Q: What does GGA-PBEsol give for Cu₂MnSiSe₄ (I-42m)?
A: The largest local spin magnetic moment μ_spin is 4.167 Bohr magnetons.

Q: What does rev-vdW-DF2 give for a sheet of NbS2H (R3m) (3 layers)?
A: The energy of cleavage is 0.36 J m⁻².

Q: What does GGA-PBEsol give for a (100) surface slab of CsHSe (about 10 Å thick, orientation given in the ordered crystal's axes, with thallium in place of the outermost cesium)?
A: The out-of-plane distance between the outermost atoms is 6.054 Å and the minimum distance d_min from a substitution site to any atom in the rest of the slab is 2.872 Å.

Task: estimate the r²SCAN+SOC result for BaPdAuGe₂ (Cmme).
Answer: N(E) within ~0.4 eV of EF 0.481 states/eV per atom

Q: What does DFT-LDA give for a neutral Al-on-Hf antisite (6-fold site) in Hf2Al2Si2C5 (R3m) (44-atom cell, from the pure elements) (remark: doubtful: it includes the strain energy of another functional's geometry)?
A: The energy of formation is 3.19 eV.

Task: estimate the GGA-PBEsol result for CrPd₆In (Pmmm).
Answer: N(E) within ~0.4 eV of EF 0.934 states/eV per atom and largest local spin magnetic moment μ_spin 2.790 Bohr magnetons

Task: estimate the SG4 result for the V_Pt⁰ defect in SrPt₂O₆ (P-31m) (27-atom supercell).
Answer: N(E) within ~0.4 eV of EF 0.864 states/eV per atom

Q: What does optB88-vdW give for the Al_Sn defect in a sheet of ZrSnS₂Se₂ (-0.5% in-plane biaxial strain, 25% Al doping) (remark: doubtful)?
A: The work function is 6.57 eV.

Q: What does r²SCAN+rVV10 give for the GaAlNAs (110) surface (P222₁) (3.6 Å thick film)?
A: The surface energy per unit area is 0.36 J m⁻².

Q: What does TM give for a sheet of ZrSnS4 (C2/c) (2 layers)?
A: The effective mass of electrons is 0.52 m_0.

Task: estimate the r²SCAN+D3(BJ) result for the Si_Al defect (next to 4 As) in Al₃As₂Sb (Pmn2₁) (1-in-12 replacement) (remark: doubtful).
Answer: substitutional energy 2.12 eV

Q: What does HSE06 hybrid DFT give for the Mo_W defect in D1a WNi₄ (25% Mo doping)?
A: The N(E) within ~0.4 eV of EF is 0.548 states/eV per atom.

Q: What does r2SCAN meta-GGA give for Cu substituting for Sn (site 2 of 2) in Sn3Sb2Se6 (P-31m) (1 in 9)?
A: The lattice constant a is 7.056 Å, the cell length c is 7.230 Å, the mean dopant–neighbour distance over the 6 closest atoms is 2.785 Å and the change in cell volume per atom is -2.190 %.

Q: What does HSE06 hybrid DFT give for the (0001) surface of VSn2 (P6222) (7.3 Å film)?
A: The N(E) within ~0.2 eV of EF is 0.392 states/eV per atom, the spin polarisation near the Fermi level is -38.20 % and the largest local spin magnetic moment μ_spin is 2.739 Bohr magnetons.

Task: estimate the HSE12 result for the (100) surface of La2Rh2In (P4/mbm) (11.4 Å film).
Answer: work function 2.42 eV

Task: estimate the AM05 result for the V_K⁰ defect in K₂HfPoO₆ (Fm-3m) (30-atom cell, chemical potentials of the pure elements) (remark: doubtful: it includes the strain energy of another functional's geometry).
Answer: energy of formation 4.46 eV

Q: What does GFN1-xTB (tight binding) give for B₄As₃P (P-43m)?
A: The estimated Vickers hardness (empirical correlation) is 19.60 GPa, the polycrystalline longitudinal sound velocity is 8.246 km/s, the S-wave velocity of the polycrystalline material is 5.176 km/s and the θD^el is 725.2 K.

Q: What does DFT-LDA give for BeSiSb2 (I-42d)?
A: The directionally averaged hole effective mass (harmonic mean) is 0.157 m_0.

Task: estimate the HISS result for the CaPtGe (001) surface (P2₁/c) (10.5 Å thick film).
Answer: calculated Eg 0.00 eV

Q: What does r²SCAN+SOC give for TiPt₂Zn₂ (C2/m) (remark: doubtful: it includes the strain energy of another functional's geometry)?
A: The E_f is -0.66 eV atom⁻¹.

Q: What does MS-PBEl give for the Pd_Y⁰ defect in Y₂TiPd₉ (P4/mmm) (24-atom supercell)?
A: The N(E) within ~0.4 eV of EF is 0.662 states/eV per atom.

Q: What does r2SCAN meta-GGA give for the Ca₂Zn₃ (100) surface (Immm) (6.6 Å thick film)?
A: The N(E) within ~0.2 eV of EF is 0.616 states/eV per atom.

Task: estimate the SevenNet-0 (machine-learned potential) result for ordered Mg₀.₂₅Cd₀.₇₅Se₀.₂₅Te₀.₇₅ (P3m1).
Answer: average volume per atom 34.3 Å³/atom

Task: estimate the HSE06 hybrid DFT result for BiSb₃Ge₂O₁₀ (P1).
Answer: calculated Eg 3.70 eV